DFT results

1. SrLaNiRuO6 (Pc), (010) surface: r2SCAN meta-GGA surface formation energy 1.33 J/m^2
2. GaAsF₆ (R3̄), (112̄0) surface: r2SCAN+rVV10 surface formation energy 0.19 J/m^2
3. FeCo₃Ge (R3m), (011̄5) surface: r2SCAN meta-GGA surface formation energy 1.90 J/m^2
4. Ag₂MoO₄ (Fd3̄m), (110) surface: r2SCAN meta-GGA surface formation energy 0.47 J/m^2
5. CsPtHg₃ (Pm3̄m), (310) surface: r2SCAN meta-GGA surface formation energy 0.49 J/m^2
6. SrCu2GeS4 (P3221), (01-11) surface: r2SCAN meta-GGA (remark: may be polar) surface formation energy 0.59 J/m^2
7. Na3NdBr6 (R-3), (01-12) surface: r2SCAN+rVV10 surface formation energy 0.25 J/m^2
8. MnFe₁₄Al (Cmmm), (010) surface: r2SCAN meta-GGA surface formation energy 2.35 J/m^2